tetragonal AlRh5Sc2B2 (space group P4/mbm), neutral Sc monovacancy (V_Sc), vs. pure elements, 40 atoms/cell; optB88-vdW (remark: doubtful: it includes the strain energy of another functional's geometry); energy of formation 3.72 eV
monoclinic Al5In3PAs7 (space group Pm), neutral In monovacancy (V_In) (site 2 of 3), vs. pure elements, 32 atoms/cell; r2SCAN meta-GGA (remark: doubtful); energy of formation 3.83 eV
trigonal Al3CuNi (space group P3m1), neutral Cu-on-Ni antisite defect (Cu_Ni), vs. pure elements, 30 atoms/cell; HSE06 hybrid DFT (remark: doubtful: it includes the strain energy of another functional's geometry); energy of formation 1.47 eV
tetragonal Rh2PdS4 (space group I4_1/amd), neutral Rh monovacancy (V_Rh), vs. pure elements, 28 atoms/cell; r2SCAN+rVV10; energy of formation 3.06 eV
monoclinic Hg2Cd4Se5Te (space group Cm), neutral Hg monovacancy (V_Hg) (next to 3 Se and 1 Te), vs. pure elements, 36 atoms/cell; MACE-MPA-0 (machine-learned potential); energy of formation 0.96 eV
tetragonal PtFeNb14 (space group P4/mmm), neutral Nb monovacancy (V_Nb) (site 3 of 5), vs. pure elements, 32 atoms/cell; HSE06 hybrid DFT (remark: doubtful: it includes the strain energy of another functional's geometry); energy of formation 1.85 eV
La2YLuO6 (space group P21/c), neutral Y-on-Lu antisite, 40-atom cell, from the pure elements; DFT (PBEsol); energy of formation 0.04 eV
orthorhombic NbTe5 (space group Cmcm), neutral Te monovacancy (V_Te) (6-fold site), Nb-rich environment, 36 atoms per supercell; SevenNet-l3i5 (machine-learned potential) (remark: doubtful: it includes the strain energy of another functional's geometry); energy of formation 0.44 eV
rhombohedral Sc2SbTe (space group R3m), neutral Te monovacancy (V_Te), vs. pure elements, 28 atoms/cell; r2SCAN meta-GGA; energy of formation 3.98 eV
orthorhombic RbCsH2 (space group Cmmm), neutral Rb monovacancy (V_Rb), 32-atom supercell at +1.2% equibiaxial strain parallel to (110), pure elements as reservoirs; DFT (PBEsol); energy of formation 2.14 eV
orthorhombic Zn4S3Te (space group Amm2), neutral S monovacancy (V_S) (site 1 of 2), vs. pure elements, 32 atoms/cell; r2SCAN+D3(BJ)-ATM+SOC; energy of formation 3.54 eV
Pd5Sn (space group Cmmm), neutral Pd vacancy (site 1 of 3), 36-atom cell, Pd-rich; r2SCAN meta-GGA; energy of formation 0.75 eV